First-principles data

With RPA@r²SCAN, we obtain for TiCu2Ga (space group Fm-3m) an enthalpy of formation of -0.3 eV atom⁻¹.
Calculations on gold(III) phosphate (space group C2/c) with PBEsol yield an enthalpy of formation of -1.4 eV atom⁻¹.
With PBEsol, we obtain for ordered Ba2Sb0.25P0.75 (space group Amm2) an enthalpy of formation of -0.8 eV atom⁻¹.
With PET-MAD-S 1.6 (machine-learned potential), we obtain for FrAgF5 (space group C2/m) an enthalpy of formation of -1.8 eV atom⁻¹.
With SevenNet-0 (machine-learned potential), we obtain for W3Co (space group Pm-3n) an enthalpy of formation of 0.0 eV atom⁻¹.
With LDA, we obtain for RbK2OCl (space group P4/mbm) (remark: doubtful: it includes the strain energy of another functional's geometry) an enthalpy of formation of -1.6 eV atom⁻¹.
With PBEsol, we obtain for Cu2TlAlS4 (space group I-4) an enthalpy of formation of -0.5 eV atom⁻¹.
Calculations on Ca2ScNbO6 (space group Fm-3m) with r2SCAN yield an enthalpy of formation of -3.3 eV atom⁻¹.